1. Heusler LiRhGa2, (001) top surface, current in that plane and perpendicular to [110], single crystal with fully diffuse surfaces: r2SCAN + a Boltzmann size-effect model (remark: not checked against measurements; its bulk resistivity comes from a calculation that missed its lab check) electrical resistivity as a 5 nm thin film at 295 K 25.8 micro-ohm cm, electrical resistivity as a 10 nm thin film at 295 K 21.0 micro-ohm cm, electrical resistivity as a 20 nm thin film at 295 K 18.6 micro-ohm cm
2. trigonal Ni2In3 in P-3m1, (10-11) top surface, current along [-12-10], single crystal with fully diffuse surfaces: r2SCAN + a Boltzmann size-effect model (remark: not checked against measurements; its bulk resistivity comes from a calculation that missed its lab check) electrical resistivity as a 5 nm thin film at 295 K 18.7 micro-ohm cm, electrical resistivity as a 10 nm thin film at 295 K 12.9 micro-ohm cm, electrical resistivity as a 20 nm thin film at 295 K 9.71 micro-ohm cm
3. B2 RuGa, averaged over orientations, single crystal with fully diffuse surfaces: PBEsol + a Boltzmann size-effect model (remark: not checked against measurements; its bulk resistivity comes from a calculation that missed its lab check) electrical resistivity as a 5 nm thin film at 295 K 16.5 micro-ohm cm, electrical resistivity as a 10 nm thin film at 295 K 13.6 micro-ohm cm, electrical resistivity as a 20 nm thin film at 295 K 12.1 micro-ohm cm, electrical resistivity as a 50 nm thin film at 295 K 11.3 micro-ohm cm
4. orthorhombic CuS2 in Pnnm, (001) top surface, current in that plane and perpendicular to [100], single crystal with fully diffuse surfaces: r2SCAN + a Boltzmann size-effect model (remark: not checked against measurements; its bulk resistivity comes from a calculation that missed its lab check) electrical resistivity as a 5 nm thin film at 295 K 37.1 micro-ohm cm, electrical resistivity as a 10 nm thin film at 295 K 31.3 micro-ohm cm, electrical resistivity as a 20 nm thin film at 295 K 28.6 micro-ohm cm
5. CrB-type NbB in Cmcm, (001) top surface, current along [100], single crystal with fully diffuse surfaces: r2SCAN + a Boltzmann size-effect model (remark: not checked against measurements; its bulk resistivity comes from a calculation that missed its lab check) electrical resistivity as a 5 nm thin film at 295 K 35.5 micro-ohm cm, electrical resistivity as a 10 nm thin film at 295 K 24.8 micro-ohm cm, electrical resistivity as a 20 nm thin film at 295 K 18.8 micro-ohm cm
6. NiAs-type PtBi, averaged over orientations, single crystal with fully diffuse surfaces: r2SCAN + a Boltzmann size-effect model (remark: not checked against measurements; its bulk resistivity comes from a calculation that missed its lab check) electrical resistivity as a 5 nm thin film at 295 K 21.5 micro-ohm cm, electrical resistivity as a 10 nm thin film at 295 K 16.6 micro-ohm cm, electrical resistivity as a 20 nm thin film at 295 K 14.0 micro-ohm cm, electrical resistivity as a 50 nm thin film at 295 K 12.5 micro-ohm cm
7. ZrNiAl-type HfRuP, (10-11) top surface, current along [-12-10], single crystal with fully diffuse surfaces: PBEsol + a Boltzmann size-effect model (remark: not checked against measurements; its bulk resistivity comes from a calculation that missed its lab check; the lattice has imaginary phonons at 295 K in one or more functionals; the mean free path is too short for Boltzmann transport to be reliable) electrical resistivity as a 5 nm thin film at 295 K 469 micro-ohm cm, electrical resistivity as a 10 nm thin film at 295 K 445 micro-ohm cm, electrical resistivity as a 20 nm thin film at 295 K 434 micro-ohm cm
8. beta-MoB in Cmcm, (011) top surface, current in that plane and perpendicular to [100], single crystal with fully diffuse surfaces: r2SCAN + a Boltzmann size-effect model (remark: not checked against measurements; its bulk resistivity comes from a calculation that missed its lab check) electrical resistivity as a 5 nm thin film at 295 K 20.2 micro-ohm cm, electrical resistivity as a 10 nm thin film at 295 K 16.2 micro-ohm cm, electrical resistivity as a 20 nm thin film at 295 K 14.1 micro-ohm cm
9. half-Heusler MgNiSb, (001) top surface, current along [110], single crystal with fully diffuse surfaces: r2SCAN + a Boltzmann size-effect model (remark: not checked against measurements; its bulk resistivity comes from a calculation that missed its lab check) electrical resistivity as a 5 nm thin film at 295 K 18.5 micro-ohm cm, electrical resistivity as a 10 nm thin film at 295 K 14.0 micro-ohm cm, electrical resistivity as a 20 nm thin film at 295 K 11.3 micro-ohm cm
10. WC-type TaN, (11-20) top surface, current in that plane and perpendicular to [0001], single crystal with fully diffuse surfaces: r2SCAN + a Boltzmann size-effect model (remark: not checked against measurements; its bulk resistivity comes from a calculation that missed its lab check) electrical resistivity as a 5 nm thin film at 295 K 190 micro-ohm cm, electrical resistivity as a 10 nm thin film at 295 K 120 micro-ohm cm, electrical resistivity as a 20 nm thin film at 295 K 79.8 micro-ohm cm
11. D022 VNi3 in I4/mmm, averaged over orientations, single crystal with fully diffuse surfaces: PBEsol + a Boltzmann size-effect model (remark: not checked against measurements; its bulk resistivity comes from a calculation that missed its lab check) electrical resistivity as a 5 nm thin film at 295 K 25.3 micro-ohm cm, electrical resistivity as a 10 nm thin film at 295 K 19.6 micro-ohm cm, electrical resistivity as a 20 nm thin film at 295 K 16.6 micro-ohm cm, electrical resistivity as a 50 nm thin film at 295 K 14.8 micro-ohm cm
12. L10 CuAu, (001) top surface, current in that plane and perpendicular to [100], single crystal with fully diffuse surfaces: RPBE + a Boltzmann size-effect model (remark: not checked against measurements; its bulk resistivity comes from a calculation that missed its lab check; the lattice has imaginary phonons at 295 K in one or more functionals) electrical resistivity as a 5 nm thin film at 295 K 10.4 micro-ohm cm, electrical resistivity as a 10 nm thin film at 295 K 7.33 micro-ohm cm, electrical resistivity as a 20 nm thin film at 295 K 5.48 micro-ohm cm